## (0 1 1) GaIrS surface [Pmn21, #31], Ga termination above S, from the bulk band edges
hybrid DFT (HSE06) results
ionisation energy: 5.80 eV

## (11-20) ZnCr2SnO6 surface [R3, #146], O termination above O, O and ZnCr2Sn, from the bulk band edges
hybrid DFT (HSE06) results
ionisation energy: 7.65 eV

## (1 0 1) AgAlSeS surface [I212121, #24], Ag termination above S, from the bulk band edges
DFT (r2SCAN) results
ionisation energy: 5.95 eV

## (1 0 0) Li2SnTeO6 surface [Pnn2, #34], O termination above 2 O, from the bulk band edges
DFT (r2SCAN) results
ionisation energy: 8.24 eV

## (1 1 0) tetragonal AgGaS2 surface, S termination above AgGa, from the bulk band edges
DFT (r2SCAN) results
ionisation energy: 6.06 eV

## (0 2 1) DyCl3 surface [Cmcm, #63], Cl termination above Dy, from the bulk band edges
hybrid DFT (HSE06) results
remark: 4f levels left out
ionisation energy: 8.58 eV

## (1 0 0) cubic SrGeO3 surface, SrO termination above GeO2, from the bulk band edges
DFT (r2SCAN) results
ionisation energy: 3.52 eV

## (1 1 0) ordered AgGa0.5Al0.5S2 surface [I-4, #82], S termination above AgGa, from the bulk band edges
hybrid DFT (HSE06) results
ionisation energy: 6.71 eV

## (0 1 0) Mg2MnTe3 surface [Cc, #9], Mg2Te2 termination above MgMnTe2, from the bulk band edges
hybrid DFT (HSE06) results
ionisation energy: 6.25 eV

## Cu2GaCrO4 [P-3m1], (01-11) surface, ending in half a plane of Cr over O, from the bulk band edges
r²SCAN+U results
ionisation energy: 4.32 eV

## (1 0 -1) BaAgScTe3 surface [P21/m, #11], Ba termination above Te, from the bulk band edges
hybrid DFT (HSE06) results
ionisation energy: 2.98 eV

## Hg3ZnS4 [P-43m], (110) surface, ending in half a plane of Hg over S, from the bulk band edges
hybrid DFT (HSE06) results
ionisation energy: 7.13 eV

## (1 0 1) ordered Cd0.5Zn0.5SnAs2 surface [I-4, #82], a half layer of As termination above Cd, from the bulk band edges
hybrid DFT (HSE06) results
ionisation energy: 4.79 eV

## ScRhZn4 [F-43m], (110) surface, ending in ScRhZn2 over 2 Zn, from the bulk band edges
DFT (r2SCAN) results
ionisation energy: 3.71 eV

## YAsTe [Pnma], (102) surface, ending in half a plane of As over Te, from the bulk band edges
hybrid DFT (HSE06) results
ionisation energy: 5.54 eV

## (1 1 0) ordered In0.125Ga0.875Sb surface [F-43m, #216], InGa3Sb4 termination above Ga4Sb4, from the bulk band edges
r²SCAN+rVV10 results
ionisation energy: 4.63 eV